At the r2SCAN level, Ti3Al5 [P4/mmm] shows a plasma energy of 2.76 eV, a square root of the mean-square Fermi velocity of 2.73 ×10⁵ m/s, a product of resistivity and mean free path of 19.6 ×10⁻¹⁶ Ω m², a ħω_p,min of 2.28 eV, a maximum plasma frequency of 2.97 eV and a figure of merit ρλ along the optimal transport axis of 17.3 ×10⁻¹⁶ Ω m².

At the r2SCAN level, Ti5Fe4Ni [P4/mmm] shows an electric field gradient V_zz at Ni of -0.61 ×10²¹ V/m², a η_Q(Ni) of 0.00, a magnitude of the Ni quadrupole coupling constant of 2.39 MHz and a highest NQR transition frequency for Ni of 1.19 MHz.

At the r2SCAN level, NaMgIrO4 [Imma] shows a V/N of 12.1 Å^3/atom.

At the r2SCAN+rVV10 level, the 121Sb Mössbauer spectrum of Y6SbTe2Se3 [C2/m] shows a Sb Mössbauer shift δ (w.r.t. InSb) of 1.75 mm/s, a nuclear quadrupole coupling constant of antimony of -0.23 mm/s, an electric field gradient V_zz at Sb of 0.52 ×10²¹ V/m² and a η_Q(Sb) of 0.18.